HSE06, as a correction to r2SCAN gives the (110) facet of Bi$_2$Ti$_4$O$_{11}$ (C2/m, monoclinic) an EA (HSE06) of 3.27 eV and an ionization energy I from DFT-HSE06 of 6.84 eV.
HSE06, as a correction to r2SCAN predicts that the (001) surface of Ca2MoO4 (Pbca) has an EA (HSE06) of 1.08 eV and an ionization energy I from DFT-HSE06 of 2.81 eV.
HSE06, as a correction to r2SCAN gives the (111) surface of La3YO6 (Ia-3) an EA (HSE06) of 1.40 eV and an ionisation energy (IE) of the most stable crystal face calculated with HSE06 of 5.95 eV.
HSE06, as a correction to r2SCAN gives the (100) surface of ZrSnO4 (Cmmm) an EA (HSE06) of 4.65 eV and an ionization energy I from DFT-HSE06 of 8.54 eV.
HSE06, as a correction to r2SCAN gives the (011) facet of Sm$_2$OS$_2$ (P2$_1$/c, monoclinic) (remark: about 0.8 eV more on a face of like energy; 4f levels left out) an EA (HSE06) of 2.45 eV and an ionisation energy (IE) of the most stable crystal face calculated with HSE06 of 5.82 eV.
HSE06, as a correction to r2SCAN gives the (110) facet of CsCuO (Cmcm, orthorhombic) an EA (HSE06) of 0.11 eV and an ionisation energy (IE) of the most stable crystal face calculated with HSE06 of 2.51 eV.
HSE06, as a correction to r2SCAN predicts that the (100) surface of ThGeO4 (I41/amd) has an EA (HSE06) of 2.50 eV and an ionization energy I from DFT-HSE06 of 8.34 eV.
HSE06, as a correction to r2SCAN gives the (010) facet of HfSnO$_3$ (Pbam, orthorhombic) an EA (HSE06) of 1.76 eV and an ionization energy I from DFT-HSE06 of 5.10 eV.
HSE06, as a correction to r2SCAN gives the (11$\bar{2}$) facet of Y$_5$Ru$_2$O$_{12}$ (C2/m, monoclinic) an EA (HSE06) of 4.12 eV and an ionization energy I from DFT-HSE06 of 6.37 eV.
HSE06, as a correction to r2SCAN gives the (001) facet of Sr$_3$Al$_2$O$_6$ (I4/mmm, tetragonal) an EA (HSE06) of 0.74 eV and an ionisation energy (IE) of the most stable crystal face calculated with HSE06 of 4.42 eV.
HSE06, as a correction to r2SCAN gives the (001) facet of double perovskite Sr$_2$YSbO$_6$ (remark: from the mean of two faces 1.2 eV apart; about 1.5 eV more on a face of like energy) an EA (HSE06) of 0.09 eV and an ionisation energy (IE) of the most stable crystal face calculated with HSE06 of 5.94 eV.
HSE06, as a correction to r2SCAN predicts that the (001) facet of Li$_6$Nb$_2$O$_7$ (P$\bar{1}$, triclinic) has an EA (HSE06) of 0.85 eV and an ionisation energy (IE) of the most stable crystal face calculated with HSE06 of 2.17 eV.
HSE06, as a correction to r2SCAN gives the (110) facet of LiGaSi$_2$O$_6$ (C2/c, monoclinic) an EA (HSE06) of 2.78 eV and an ionisation energy (IE) of the most stable crystal face calculated with HSE06 of 9.26 eV.
HSE06, as a correction to r2SCAN gives the (001) facet of K2NiF4-type Sr$_2$TiO$_4$ an EA (HSE06) of 1.22 eV and an ionization energy I from DFT-HSE06 of 4.74 eV.
When La2O3 (P-3m1) is measured, the electron affinity is 1.9 eV. HSE06, as a correction to r2SCAN gives the (01-11) surface of hexagonal La2O3 (P-3m1) an EA (HSE06) of 0.63 eV and an ionization energy I from DFT-HSE06 of 5.91 eV.
HSE06, as a correction to r2SCAN predicts that the (11$\bar{2}$0) facet of Ag$_3$NSeO$_3$ (R3c, rhombohedral) has an EA (HSE06) of 3.96 eV and an ionisation energy (IE) of the most stable crystal face calculated with HSE06 of 6.00 eV.
HSE06, as a correction to r2SCAN predicts that the (100) facet of orthorhombic Ca$_3$Mn$_2$O$_7$ (Cmc2$_1$, orthorhombic) has an EA (HSE06) of 2.36 eV and an ionization energy I from DFT-HSE06 of 5.05 eV.
HSE06, as a correction to r2SCAN gives the (110) surface of AuSc3O6 (P-1) an EA (HSE06) of 3.86 eV and an ionisation energy (IE) of the most stable crystal face calculated with HSE06 of 7.43 eV.
HSE06, as a correction to r2SCAN predicts that the (110) facet of Dy$_3$CoO$_6$ (Cmc2$_1$, orthorhombic) (remark: 4f levels left out) has an EA (HSE06) of 2.70 eV and an ionization energy I from DFT-HSE06 of 5.96 eV.
HSE06, as a correction to r2SCAN gives the (110) facet of distorted infinite-layer CaFeO$_2$ (remark: about 2.1 eV less on a face of like energy) an EA (HSE06) of 3.42 eV and an ionization energy I from DFT-HSE06 of 5.85 eV.
HSE06, as a correction to r2SCAN gives the (0001) surface of RbSrCl3 (R-3) an EA (HSE06) of 0.69 eV and an ionisation energy (IE) of the most stable crystal face calculated with HSE06 of 7.26 eV.
HSE06, as a correction to r2SCAN gives the (010) surface of RbDyZnTe3 (Cmcm) (remark: 4f levels left out) an EA (HSE06) of 1.24 eV and an ionisation energy (IE) of the most stable crystal face calculated with HSE06 of 3.37 eV.
HSE06, as a correction to r2SCAN gives the (010) facet of NpNbO$_4$ (C2/c, monoclinic) an EA (HSE06) of 3.05 eV and an ionization energy I from DFT-HSE06 of 4.79 eV.
HSE06, as a correction to r2SCAN predicts that the (01$\bar{1}$2) facet of Ba$_2$SrTeO$_6$ (R$\bar{3}$, rhombohedral) (remark: from the mean of two faces 0.8 eV apart; about 1.3 eV less on a face of like energy) has an EA (HSE06) of 0.19 eV and an ionisation energy (IE) of the most stable crystal face calculated with HSE06 of 5.57 eV.
HSE06, as a correction to r2SCAN predicts that the (100) facet of CaY$_2$O$_4$ (Fd$\bar{3}$m, cubic) has an EA (HSE06) of 0.15 eV and an ionization energy I from DFT-HSE06 of 5.96 eV.
HSE06, as a correction to r2SCAN gives the (0001) surface of BiGaTeO6 (P312) an EA (HSE06) of 2.18 eV and an ionization energy I from DFT-HSE06 of 5.81 eV.
HSE06, as a correction to r2SCAN gives the (110) facet of Nd$_3$FeO$_6$ (Cmc2$_1$, orthorhombic) (remark: 4f levels left out) an EA (HSE06) of 1.31 eV and an ionization energy I from DFT-HSE06 of 5.59 eV.